Calculated properties

At the r2SCAN+rVV10 level, ML ZrOF2 (structure type: NbOI2) (relaxed from a polar start) (remark: this method missed its lab check; it has no polar well; another form is lower than the polar one) shows a polar displacement of the metals along the metal-oxygen chain axis of -0.001 Å.